## Ga₂O₃ in the amorphous phase, Ga atom (bonded to 5 O; 3.39 Å from the defect) at an O vacancy holding one H (charge +1; as H on metal; the missing O was bonded to 3 Ga; nearest metals Ga at 1.9 Å, Ga at 2.2 Å, Ga at 2.3 Å, Ga at 3.3 Å and Ga at 3.7 Å)
LAK on r2SCAN geometries results
remark: such values missed their lab check; a learned potential made the glass
NQCC C_Q for Ga-71: -22.8 MHz

## InGaZnO₄ in the amorphous phase, Ga atom (bonded to 4 O; 3.74 Å from the defect) at an O vacancy (charge 0; the missing O was bonded to 2 In, 1 Ga and 1 Zn; nearest metals Ga at 1.4 Å, In at 2.0 Å, Zn at 2.5 Å, In at 2.7 Å and Zn at 3.2 Å)
DFT-r2SCAN results
remark: such values missed their lab check; a learned potential made the glass
NQCC C_Q for Ga-71: 20.4 MHz
quadrupolar asymmetry parameter ηQ: 0.30

## amorphous In-Ga-Zn-O (In:Ga:Zn = 1:4:1), Ga atom (bonded to 5 O at 1.87 to 2.04 Å) (the lower in coupling of 2 such), defect-free, quenched sample 1
DFT-r2SCAN results
remark: such values missed their lab check; a learned potential made the glass
NQCC C_Q for Ga-71: -13.9 MHz
quadrupolar asymmetry parameter ηQ: 0.49

## amorphous In-Ga-Zn oxide (In:Ga:Zn = 1:1:2), Ga atom (bonded to 4 O; 3.53 Å from the defect) at interstitial H (charge -1; as a hydroxyl; nearest metals Zn at 2.6 Å, Zn at 2.6 Å, Ga at 2.6 Å, Ga at 2.6 Å and In at 2.9 Å)
DFT-r2SCAN results
remark: such values missed their lab check; a learned potential made the glass; metals trap two of the electrons, and in HSE06 such forms are almost never as stable as charge +1; includes a lasting rearrangement of the glass
NQCC C_Q for Ga-71: -7.0 MHz
quadrupolar asymmetry parameter ηQ: 0.83

## a-InGaO (In:Ga = 1:5), Ga atom (bonded to 5 O; to 6 O without the defect; 3.89 Å from the defect) at an O vacancy (charge 0; the missing O was bonded to 2 In and 2 Ga; nearest metals In at 2.0 Å, In at 2.0 Å, Ga at 2.1 Å, Ga at 2.5 Å and Ga at 3.1 Å)
HSE06 on r2SCAN geometries results
remark: such values missed their lab check; a learned potential made the glass
NQCC C_Q for Ga-71: 11.1 MHz

## amorphous In-Ga-Zn-O (In:Ga:Zn = 2:1:1), Ga atom (bonded to 4 O; 3.67 Å from the defect) at an O vacancy holding one H (charge -1; as H on metal; the missing O was bonded to 1 In, 1 Ga and 1 Zn; nearest metals In at 2.2 Å, In at 2.6 Å, Ga at 3.3 Å, Zn at 3.6 Å and Ga at 3.8 Å)
LAK on r2SCAN geometries results
remark: such values missed their lab check; a learned potential made the glass; it may ionize in a larger cell; metals trap two of the electrons, and in HSE06 such forms are almost never as stable as charge +1; includes a lasting rearrangement of the glass
NQCC C_Q for Ga-71: 18.9 MHz

## amorphous Ga-Zn oxide (Ga:Zn = 5:1), Ga atom (bonded to 4 O; 3.61 Å from the defect) at an O vacancy (charge 0; the missing O was bonded to 2 Ga and 2 Zn; nearest metals Ga at 1.5 Å, Ga at 1.7 Å, Zn at 2.5 Å, Zn at 2.6 Å and Ga at 3.3 Å)
HSE06 on r2SCAN geometries results
remark: such values missed their lab check; a learned potential made the glass
NQCC C_Q for Ga-71: 9.5 MHz

## amorphous In-Ga oxide (In:Ga = 1:1), Ga atom (bonded to 4 O; 2.54 Å from the defect) at an O vacancy (charge +2; the missing O was bonded to 2 In and 1 Ga; nearest metals In at 2.1 Å, Ga at 2.5 Å, In at 2.6 Å, In at 3.2 Å and In at 3.3 Å)
LAK on r2SCAN geometries results
remark: such values missed their lab check; a learned potential made the glass; includes a lasting rearrangement of the glass
NQCC C_Q for Ga-71: -12.8 MHz

## amorphous In-Ga-Zn oxide (In:Ga:Zn = 5:1:6), Ga atom (bonded to 4 O; 2.83 Å from the defect) at interstitial H (charge -1; as H on metal; nearest metals Zn at 1.7 Å, Zn at 1.7 Å, Ga at 2.8 Å, Zn at 3.0 Å and In at 3.1 Å)
HSE06 on r2SCAN geometries results
remark: such values missed their lab check; a learned potential made the glass; usually not the lowest form at this charge
NQCC C_Q for Ga-71: 16.5 MHz

## amorphous In-Ga-Zn-O (In:Ga:Zn = 1:3:2), Ga atom (bonded to 5 O at 1.83 to 2.18 Å), defect-free, quenched sample 3
HSE06 on r2SCAN geometries results
remark: such values missed their lab check; a learned potential made the glass
NQCC C_Q for Ga-71: 25.3 MHz

## a-GaZnO (Ga:Zn = 1:2), Ga atom (bonded to 4 O; 3.44 Å from the defect) at an O vacancy (charge +2; the missing O was bonded to 1 Ga and 2 Zn; nearest metals Zn at 2.5 Å, Zn at 2.5 Å, Ga at 2.9 Å, Ga at 3.1 Å and Ga at 3.4 Å)
HSE06 on r2SCAN geometries results
remark: such values missed their lab check; a learned potential made the glass; includes a lasting rearrangement of the glass; the sign means little, as η is near 1
NQCC C_Q for Ga-71: 12.2 MHz

## amorphous In-Ga-Zn-O (In:Ga:Zn = 2:3:1), Ga atom (neighbours O at 1.96, 1.97, 2.00 and 2.04 Å; H at 1.63 and 1.78 Å; nearest metal Ga at 2.93 Å; 1.63 Å from the defect) at an O vacancy holding two H (charge 0; as two H on metals; the missing O was bonded to 1 In and 2 Ga; nearest metals Ga at 1.8 Å, In at 2.1 Å, Ga at 2.5 Å, Zn at 3.3 Å and Ga at 3.4 Å)
HSE06 on r2SCAN geometries results
remark: such values missed their lab check; a learned potential made the glass
NQCC C_Q for Ga-71: -15.7 MHz
quadrupolar asymmetry parameter ηQ: 0.71

## amorphous In-Ga-Zn-O (In:Ga:Zn = 1:2:1), Ga atom (bonded to 4 O; 2.49 Å from the defect) at interstitial H (charge -1; as H on metal; nearest metals Zn at 1.7 Å, Ga at 1.9 Å, Ga at 2.5 Å, Ga at 2.8 Å and Zn at 3.1 Å)
DFT-r2SCAN results
remark: such values missed their lab check; a learned potential made the glass; usually not the lowest form at this charge; includes a lasting rearrangement of the glass
NQCC C_Q for Ga-71: 26.5 MHz
quadrupolar asymmetry parameter ηQ: 0.75

## a-InGaO (In:Ga = 2:1), Ga atom (bonded to 4 O; 2.60 Å from the defect) at an O vacancy holding one H (charge +1; as H on metal; the missing O was bonded to 2 In and 1 Ga; nearest metals In at 1.9 Å, In at 2.1 Å, Ga at 2.6 Å, Ga at 3.1 Å and Ga at 3.3 Å)
LAK on r2SCAN geometries results
remark: such values missed their lab check; a learned potential made the glass
NQCC C_Q for Ga-71: -19.1 MHz

## a-InGaO (In:Ga = 3:1), Ga atom (bonded to 4 O; 2.76 Å from the defect) at interstitial H (charge -1; as a hydroxyl; nearest metals In at 2.6 Å, Ga at 2.8 Å, Ga at 2.8 Å, In at 2.9 Å and Ga at 3.0 Å)
LAK on r2SCAN geometries results
remark: such values missed their lab check; a learned potential made the glass; it may ionize in a larger cell; metals trap two of the electrons, and in HSE06 such forms are almost never as stable as charge +1
NQCC C_Q for Ga-71: 18.4 MHz

## amorphous In-Ga-Zn-O (In:Ga:Zn = 2:2:1), Ga atom (bonded to 4 O at 1.83 to 1.88 Å), defect-free, quenched sample 5
HSE06 on r2SCAN geometries results
remark: such values missed their lab check; a learned potential made the glass
NQCC C_Q for Ga-71: 19.9 MHz

## a-GaZnO (Ga:Zn = 2:1), Ga atom (bonded to 4 O; to 5 O without the defect; 3.24 Å from the defect) at interstitial H (charge -1; as H on metal; nearest metals Ga at 1.6 Å, Ga at 2.1 Å, Ga at 2.9 Å, Zn at 3.1 Å and Zn at 3.2 Å)
LAK on r2SCAN geometries results
remark: such values missed their lab check; a learned potential made the glass; usually not the lowest form at this charge; includes a lasting rearrangement of the glass
NQCC C_Q for Ga-71: -25.0 MHz

## amorphous In-Ga-Zn oxide (In:Ga:Zn = 3:1:2), Ga atom (bonded to 4 O; 3.45 Å from the defect) at an O vacancy (charge +2; the missing O was bonded to 2 In and 1 Ga; nearest metals In at 2.3 Å, In at 2.4 Å, Ga at 2.6 Å, Zn at 3.4 Å and Ga at 3.5 Å)
HSE06 on r2SCAN geometries results
remark: such values missed their lab check; a learned potential made the glass
NQCC C_Q for Ga-71: -19.1 MHz

## amorphous In-Ga-Zn oxide (In:Ga:Zn = 5:1:3), Ga atom (neighbours O at 1.89, 1.89, 1.99 and 2.02 Å; H at 1.71 Å; nearest metal In at 3.01 Å; 1.71 Å from the defect) at an O vacancy holding one H (charge +1; as H on metal; the missing O was bonded to 1 Ga and 2 Zn; nearest metals Ga at 1.8 Å, Zn at 2.0 Å, Zn at 2.3 Å, Zn at 2.9 Å and Zn at 3.2 Å)
HSE06 on r2SCAN geometries results
remark: such values missed their lab check; a learned potential made the glass
NQCC C_Q for Ga-71: -6.9 MHz
quadrupolar asymmetry parameter ηQ: 0.76